With r²SCAN+rVV10 shifted to the HSE06 gap, we obtain for cadmium tetrabromoaluminate (C2/m, monoclinic) a direct optical absorption onset E_onset at 1 μm⁻¹ of 4.59 eV, a calculated E_onset − Eg of 0.23 eV, a direct optical absorption onset E_onset at 10 μm⁻¹ of 4.94 eV, a direct optical absorption coefficient α at λ = 589 nm of 0.00 per μm and an ideal solar conversion efficiency of a 0.5 micron thick PV cell without phonon-assisted absorption of 0.0 %. Calculations on LaTiF6 (Immm) with r²SCAN+U shifted to the HSE06 gap yield a direct optical absorption onset E_onset at 1 μm⁻¹ of 3.31 eV, a calculated E_onset − Eg of 0.21 eV, a direct optical absorption onset E_onset at 10 μm⁻¹ of 5.99 eV, a direct optical absorption coefficient α at λ = 589 nm of 0.00 per μm and an ideal solar conversion efficiency of a 0.5 micron thick PV cell without phonon-assisted absorption of 0.5 %. Calculations on NiCo2AsO6 (R3, rhombohedral) with r²SCAN+U shifted to the HSE06 gap yield a direct optical absorption onset E_onset at 1 μm⁻¹ of 4.01 eV, a calculated E_onset − Eg of 0.01 eV, a direct optical absorption onset E_onset at 10 μm⁻¹ of 4.04 eV, a direct optical absorption coefficient α at λ = 589 nm of 0.00 per μm and an ideal solar conversion efficiency of a 0.5 micron thick PV cell without phonon-assisted absorption of 0.0 %. Calculations on Fr4Ca3Br10 (I4/mmm, tetragonal) with r²SCAN+rVV10 shifted to the HSE06 gap yield a direct optical absorption onset E_onset at 1 μm⁻¹ of 5.59 eV, a calculated E_onset − Eg of 0.19 eV, a direct optical absorption onset E_onset at 10 μm⁻¹ of 6.26 eV, a direct optical absorption coefficient α at λ = 589 nm of 0.00 per μm and an ideal solar conversion efficiency of a 0.5 micron thick PV cell without phonon-assisted absorption of 0.0 %. With r²SCAN+U shifted to the HSE06 gap, we obtain for monoclinic bismuth chromite a direct optical absorption onset E_onset at 1 μm⁻¹ of 3.50 eV, a calculated E_onset − Eg of 0.59 eV, a direct optical absorption onset E_onset at 10 μm⁻¹ of 4.07 eV, a direct optical absorption coefficient α at λ = 589 nm of 0.00 per μm and an ideal solar conversion efficiency of a 0.5 micron thick PV cell without phonon-assisted absorption of 1.3 %. With r²SCAN shifted to the HSE06 gap, we obtain for lithium hydrogen phosphate (Pmn21, orthorhombic) a direct optical absorption onset E_onset at 1 μm⁻¹ of 7.85 eV, a calculated E_onset − Eg of 0.73 eV, a direct optical absorption onset E_onset at 10 μm⁻¹ of 8.79 eV, a direct optical absorption coefficient α at λ = 589 nm of 0.00 per μm and an ideal solar conversion efficiency of a 0.5 micron thick PV cell without phonon-assisted absorption of 0.0 %. With r²SCAN shifted to the HSE06 gap, we obtain for magnesium dimolybdate (P21/c, monoclinic) (remark: the DFT code lacked the memory to interpolate this spectrum, and summed it over its coarse mesh of k-points alone, so its values can be far off) a direct optical absorption onset E_onset at 1 μm⁻¹ of 5.17 eV, a calculated E_onset − Eg of 0.06 eV, a direct optical absorption onset E_onset at 10 μm⁻¹ of 5.35 eV, a direct optical absorption coefficient α at λ = 589 nm of 0.00 per μm and an ideal solar conversion efficiency of a 0.5 micron thick PV cell without phonon-assisted absorption of 0.0 %. Calculations on NaPbMoF6 (P-31c, trigonal) with r²SCAN+U shifted to the HSE06 gap yield a direct optical absorption onset E_onset at 1 μm⁻¹ of 4.06 eV, a calculated E_onset − Eg of 0.22 eV, a direct optical absorption onset E_onset at 10 μm⁻¹ of 6.08 eV, a direct optical absorption coefficient α at λ = 589 nm of 0.00 per μm and an ideal solar conversion efficiency of a 0.5 micron thick PV cell without phonon-assisted absorption of 0.0 %. Calculations on C3H3F3N4 (P21/c, monoclinic) with r²SCAN+rVV10 shifted to the HSE06 gap yield a direct optical absorption onset E_onset at 1 μm⁻¹ of 5.54 eV, a calculated E_onset − Eg of 0.13 eV, a direct optical absorption onset E_onset at 10 μm⁻¹ of 5.71 eV, a direct optical absorption coefficient α at λ = 589 nm of 0.00 per μm and an ideal solar conversion efficiency of a 0.5 micron thick PV cell without phonon-assisted absorption of 0.0 %. With r²SCAN shifted to the HSE06 gap, we obtain for Cu3Mg(OH)6Cl2 (R-3m) a direct optical absorption onset E_onset at 1 μm⁻¹ of 3.96 eV, a calculated E_onset − Eg of 0.00 eV, a direct optical absorption onset E_onset at 10 μm⁻¹ of 4.01 eV, a direct optical absorption coefficient α at λ = 589 nm of 0.00 per μm and an ideal solar conversion efficiency of a 0.5 micron thick PV cell without phonon-assisted absorption of 0.0 %. Calculations on PtGeO4 (C2/m, monoclinic) with r²SCAN+rVV10 shifted to the HSE06 gap yield a direct optical absorption onset E_onset at 1 μm⁻¹ of 4.18 eV, a calculated E_onset − Eg of 0.64 eV, a direct optical absorption onset E_onset at 10 μm⁻¹ of 4.40 eV, a direct optical absorption coefficient α at λ = 589 nm of 0.00 per μm and an ideal solar conversion efficiency of a 0.5 micron thick PV cell without phonon-assisted absorption of 0.0 %. Calculations on K2NiCl3F (Immm, orthorhombic) with r²SCAN+U shifted to the HSE06 gap yield a direct optical absorption onset E_onset at 1 μm⁻¹ of 4.87 eV, a calculated E_onset − Eg of 0.12 eV, a direct optical absorption onset E_onset at 10 μm⁻¹ of 4.91 eV, a direct optical absorption coefficient α at λ = 589 nm of 0.00 per μm and an ideal solar conversion efficiency of a 0.5 micron thick PV cell without phonon-assisted absorption of 0.0 %. Calculations on CsLiTiBr6 (P312, trigonal) with r²SCAN+rVV10 shifted to the HSE06 gap yield a direct optical absorption onset E_onset at 1 μm⁻¹ of 2.86 eV, a calculated E_onset − Eg of 0.01 eV, a direct optical absorption onset E_onset at 10 μm⁻¹ of 2.93 eV, a direct optical absorption coefficient α at λ = 589 nm of 0.00 per μm and an ideal solar conversion efficiency of a 0.5 micron thick PV cell without phonon-assisted absorption of 6.3 %. Calculations on VP2O7 (P-1, triclinic) with r²SCAN+U shifted to the HSE06 gap yield a direct optical absorption onset E_onset at 1 μm⁻¹ of 2.79 eV, a calculated E_onset − Eg of 0.08 eV, a direct optical absorption onset E_onset at 10 μm⁻¹ of 3.00 eV, a direct optical absorption coefficient α at λ = 589 nm of 0.00 per μm and an ideal solar conversion efficiency of a 0.5 micron thick PV cell without phonon-assisted absorption of 6.1 %. With r²SCAN+rVV10 shifted to the HSE06 gap, we obtain for SrSn2Br6·5H2O (C2/c, monoclinic) a direct optical absorption onset E_onset at 1 μm⁻¹ of 4.13 eV, a calculated E_onset − Eg of 0.08 eV, a direct optical absorption onset E_onset at 10 μm⁻¹ of 4.20 eV, a direct optical absorption coefficient α at λ = 589 nm of 0.00 per μm and an ideal solar conversion efficiency of a 0.5 micron thick PV cell without phonon-assisted absorption of 0.0 %. Calculations on AgAl2O2(AsO4) (C2/c, monoclinic) with r²SCAN shifted to the HSE06 gap yield a direct optical absorption onset E_onset at 1 μm⁻¹ of 4.65 eV, a calculated E_onset − Eg of 0.67 eV, a direct optical absorption onset E_onset at 10 μm⁻¹ of 6.33 eV, a direct optical absorption coefficient α at λ = 589 nm of 0.00 per μm and an ideal solar conversion efficiency of a 0.5 micron thick PV cell without phonon-assisted absorption of 0.0 %.